Formula  Symmetry  Method  Real part of the relative permittivity at 633 nm  Imaginary part of the relative permittivity at 633 nm
Ba2AuIn3Al4  P-4m2, no. 115  DFT-r2SCAN  -1.0  29